With transition-state theory on r2SCAN+rVV10, we obtain for the reaction O-H* + Y(MeCp)3 → O-Y(MeCp)2* + MeCpH (first ligand exchange) on α-cristobalite SiO2(101) with 4.9 single silanols per nm² (1.63 nm² cell) (remark: this method missed its lab check on barriers) a log10 of the rate constant of crossing the barrier in s⁻¹ (from the adsorbed state, 100 °C) of 6.8, a log10 of the rate constant of crossing the barrier in s⁻¹ (from the adsorbed state, 200 °C) of 8.0, a log10 of the rate constant of crossing the barrier in s⁻¹ (from the adsorbed state, 300 °C) of 8.8 and a log10 of the rate constant of crossing the barrier in s⁻¹ (from the adsorbed state, 400 °C) of 9.4.
Calculations on trimethyl(pyrrolidino)silane adsorbed on bare Ru(0001) (not dissociated, surface concentration 0.99E14 cm-2) with r2SCAN+rVV10 yield a deformation energy of the surface of 0.11 eV, a deformation energy of the adsorbate of 0.39 eV, an interaction energy of the deformed adsorbate and surface of -1.99 eV and a nonlocal dispersion term of the adsorption energy of -0.92 eV.
With B2GP-PLYP-D3(BJ)//ωB97X-D3(BJ), we obtain for the gas-phase dissociative electron attachment e⁻ + Ti(MeCp)Cl3 → TiCl3 + MeCp⁻ (remark: not checked against measurements) a thermochemical threshold energy at 0 K of 1.92 eV.
Calculations on an O atom (neighbours Ga at 1.87 Å (which has 3 O), Ga at 2.05 Å (5 O), Zn at 2.11 Å (4 O), Ga at 2.16 Å (5 O); 2.61 Å from the defect) at an O vacancy (charge +1; the missing O was bonded to 2 Ga and 1 Zn; nearest metals Ga at 1.5 Å, Zn at 2.3 Å, Ga at 2.4 Å, Ga at 3.0 Å and Zn at 3.5 Å) in amorphous oxide of Ga and Zn in the atomic ratio 5:1 with HSE06 on r2SCAN geometries (remark: not checked against measurements; a learned potential made the glass; this form is never the stable one in HSE06) yield an isotropic ¹⁷O hyperfine coupling of -46.7 MHz, a principal ¹⁷O hyperfine value (smallest in size) of -34.2 MHz, a principal ¹⁷O hyperfine value (middle in size) of -34.5 MHz and a principal ¹⁷O hyperfine value (largest in size) of -71.4 MHz.
With BEEF-vdW on rev-vdW-DF2 geometries, we obtain for an ordered monolayer of the thiol C12H26S (R-SH → RS* + H*, R = dodecyl, H* on a surface anion) on bare rutile TiO2(110) (remark: this kind of calculation missed its lab check; sensitive to the slab's thickness; at one density or more, not every molecule is bonded to the surface; at one density or more, protons moved, so the layer isn't quite the equation's product) a packing density with the lowest energy per molecule (out of 2.61, 3.49 and 5.23) of 2.61 molecules/nm².
With CCSD(T)//PBE0-D3(BJ), we obtain for the gas-phase reaction BH2(NHMe) → BH + MeNH2 (remark: not checked against measurements) a reaction enthalpy at 298 K of 487.3 kJ/mol.
Calculations on an isolated slab with 8 metal-atom layers built from bulk ferroelectric Pca21 HfO₂ in the (101) orientation (bulk polarization along c, 1×2 supercell, OH⁻ on the positive termination and H⁺ on the negative one, each at a coverage of 1 per 73 Å² cell) with r2SCAN+rVV10 (remark: not checked against measurements; includes the effect of the field from its faces' net charge) yield an excess energy per surface area (mean of both faces, relative to the crystal and free H2O at 0 K) of 1.920 J/m², an energy relative to the bulk monoclinic (P21/c) phase and free H2O at 0 K of 590.0 meV per cation and an energy change from the bare film (per pair of charges put on the faces, taking up H2O, negative if favorable) of -4.085 eV.
Calculations on perovskite SrTiO3 with 3 Ba for Sr in 4 formula units (lowest arrangement found, stress-free, space group Pm, pseudocubic axes a ≤ b ≤ c) with r2SCAN+rVV10 (remark: not checked against measurements; a lower form of the perovskite cell exists; omits the quantum motion that keeps real SrTiO3 non-polar; includes local shifts around the defects) yield a mean polar displacement of Ti along a of 0.085 Å, a mean polar displacement of Ti along b of 0.096 Å and a mean polar displacement of Ti along c of 0.096 Å.
Calculations on substitutional F at the O site in a-InGaZnO with In:Ga:Zn = 1:3:2 (relative to half a molecule each of F₂ and O₂, electron chemical potential at the CBM, O site with original nearest neighbours Ga at 1.84, 1.85 Å and Zn at 1.99 Å) with HSE06 (relaxed in HSE06) (remark: a learned potential made the glass; not checked against measurements; one site in one model; the ion has left its site, so it's more like an interstitial near a neutral vacancy) yield a formation energy (charge -1) of 0.40 eV.
Calculations on the aqueous cleavage of the Zr-O bond of Zr(OH)3-OSi(OH)3 (a cluster model of a silicate of Zr) by H3PO4 (3 further explicit waters, etchant at 1 mol/L, a path on which the metal first binds the new group) with PBE0-D3(BJ)/SMD//B3LYP-D4 (remark: this method missed its lab check; includes the metal's uptake of water; the metal may hold too few waters; forms with a further bridge, which can be much lower, were left out) yield a Gibbs energy of the reactant complex relative to the separated reactants (25 °C) of -57.0 kJ/mol, a Gibbs energy of the first transition state relative to the separated reactants (Zr-O forms, 25 °C) of -25.3 kJ/mol, a Gibbs energy of the first intermediate relative to the separated reactants (with the bond whole and a new group other than water on the metal, 25 °C) of -76.4 kJ/mol, a Gibbs energy of the second intermediate relative to the separated reactants (with the bond whole and a new group other than water on the metal, 25 °C) of -40.5 kJ/mol, a Gibbs energy of the third transition state relative to the separated reactants (Zr-O breaks, 25 °C) of -27.5 kJ/mol and a Gibbs energy of the product complex relative to the separated reactants (25 °C) of -42.1 kJ/mol.
Calculations on a Ga atom (bonded to 4 O; to 5 O without the defect; 2.58 Å from the defect) at an O vacancy (charge +2; the missing O was bonded to 2 In, 1 Ga and 1 Zn; nearest metals Zn at 2.0 Å, In at 2.4 Å, Ga at 2.6 Å, In at 2.8 Å and Zn at 3.2 Å) in InGaZnO₄ (amorphous, quench rate = 3 K/ps) with HSE06 on r2SCAN geometries (remark: such values missed their lab check; a learned potential made the glass) yield a quadrupole coupling C_Q of ⁷¹Ga of 28.4 MHz.
With RPBE on rescaled rev-vdW-DF2 geometries, we obtain for As_Al in RhAl(110) (Al/Rh-terminated, site depth 2.2 Å) (remark: the same calculation in rev-vdW-DF2 missed its lab check on pure metals) a substitution energy (As taken from gaseous AsH3 minus 3/2 H2, Al returned to solid Al) of 1.71 eV and a segregation energy (from the like site 4.3 Å deep, negative if this site is favored) of -0.52 eV.
Calculations on the As_N-As_N complex in GaN (most stable configuration of each charge state) with DD-r2SCAN (remark: not checked against measurements) yield a relaxation volume (charge +2, Fermi level at the valence band top) of 31.8 Å³, a relaxation volume (charge +2, Fermi level at the conduction band bottom) of 43.9 Å³, a slope of the formation energy with tensile biaxial strain in the (001) plane (charge +2, Fermi level at the valence band top) of -529 meV/%, a slope of the formation energy with tensile strain under uniaxial stress along [100] (charge +2, Fermi level at the valence band top, minimum over orientations) of -264 meV/% and a slope of the formation energy with tensile strain under uniaxial stress along [100] (charge +2, Fermi level at the valence band top, maximum over orientations) of -6 meV/%.
Calculations on the reaction Si-N + H2 → Si-H + H-N of one molecule with one Si-N bond in Si₂N₂O (amorphous) (on average for 3 bonds taken as representative) with rev-vdW-DF2 on r2SCAN+rVV10 geometries (remark: barely checked against measurements; a learned potential made the glass; probably about 0.2 eV too low, to judge by coupled cluster on molecules; at some sites the attacked bond doesn't fully break) yield a transition-state energy (relative to the free gas and the empty glass) of 2.76 eV and an activation barrier (from the molecule's lowest state beside the bond) of 2.20 eV.
Calculations on a pair of neutral Al and I atoms in vacuum (lowest electronic state found, relative to the separated-atom limit) with scalar-relativistic CCSD(T) (remark: not checked against measurements) yield an interaction energy (1.3 Å apart) of 39.65 eV, an interaction energy (1.4 Å apart) of 26.95 eV, an interaction energy (1.5 Å apart) of 17.67 eV, an interaction energy (1.6 Å apart) of 10.93 eV, an interaction energy (1.8 Å apart) of 2.662 eV and an interaction energy (2 Å apart) of -1.341 eV.
With ωB97M-V without VV10//ωB97X-D3(BJ), we obtain for gaseous W(CO)5(NCMe) (name: (acetonitrile)pentacarbonyltungsten) a dipole moment of 8.65 D.
With RPBE//rev-vdW-DF2, we obtain for atomic Br on the mixed Hf/N-terminated HfN(100) surface (remark: the same calculation in rev-vdW-DF2 missed its lab check on binding energies; the program warned about an electronic state) a harmonic free energy of adsorption at 10 Pa (200 °C) of -2.97 eV, a harmonic free energy of adsorption at 10 Pa (300 °C) of -2.77 eV and a harmonic free energy of adsorption at 10 Pa (400 °C) of -2.57 eV.
With DFT (LDA), we obtain for GaN (wurtzite), Y content 8.33% of cation sites (fully relaxed, single Ga₄₄Y₄N₄₈ SQS) (remark: not checked against measurements) a static permittivity perpendicular to c (at fixed strain) of 10.31 and a static permittivity along c (at fixed strain) of 11.78.
With hybrid DFT (HSE06), we obtain for Sb_Se in wurtzite CdSe (space group P6₃mc) (chemical potentials referenced to the elemental phases) (remark: not checked against measurements) a formation energy with Fermi level in mid gap of 2.66 eV, a most stable charge with Fermi level in mid gap of 0.00 e, a formation energy with Fermi level at valence band top (charge +3) of 1.74 eV, a formation energy with Fermi level at valence band top (charge 0) of 2.66 eV and a formation energy with Fermi level at valence band top (charge -1) of 3.57 eV.
With PBE0-D3(BJ), we obtain for the gas-phase reaction ZrCl3(NHEt) → ZrCl3(NH2) + C2H4 (remark: not checked against measurements) a reaction enthalpy at 298 K of 90.4 kJ/mol and a reaction entropy at 298 K and 1 bar of 169 J/(mol K).
With ωB97M-V//r2SCAN+rVV10, we obtain for PhSH adsorbed on β-Si3N4(0001) with 6.0 F and 6.0 NH per nm² (not dissociated, surface concentration 0.67E14 cm-2) (remark: not checked against measurements) an adsorption energy (negative if bound) of -0.58 eV.
Calculations on the gas-phase reaction Rh(Me-amd)(CO)2 + NH3 → Rh(NH2)(CO)2 + HMe-amd (Me-amd: N,N'-dimethylacetamidinato) with transition-state theory on r2SCAN-D4//PBE0-D3(BJ) (remark: not checked against measurements; the saddle lies below the separated products; the reactants first form a complex; the barrier from the reactants' complex may be much higher) yield a log10 of the rate per molecule in s⁻¹ under 100 Pa of the co-reactant (200 °C) of -5.2, a log10 of the rate per molecule in s⁻¹ under 100 Pa of the co-reactant (300 °C) of -2.7 and a log10 of the rate per molecule in s⁻¹ under 100 Pa of the co-reactant (400 °C) of -1.0.
With DFT (r2SCAN), we obtain for Ca_Cu at the unstable stacking fault along the 1/6[11-2] slip path on (111) in Cu (space group Fm-3m) (remark: not checked against measurements) a segregation energy (on the site nearest the fault plane, negative if bound) of -0.202 eV and a change in the fault energy per 1% of sites (estimated for a dilute random solution) of -11.0 mJ/m².
With r2SCAN+rVV10, we obtain for HI adsorbed on TiN(111) terminated by a NH monolayer that continues the N sublattice (not dissociated, surface concentration 1.08E14 cm-2) (remark: an idealized termination; at best metastable, as a reacted form is lower in r2SCAN+rVV10) a deformation energy of the surface of 0.05 eV, a deformation energy of the adsorbate of 0.01 eV, an interaction energy of the deformed adsorbate and surface of -0.42 eV, a nonlocal dispersion term of the adsorption energy of -0.18 eV, a zero-point energy change on adsorption of 0.02 eV and a highest harmonic wavenumber of the adsorbate of 1954 cm-1.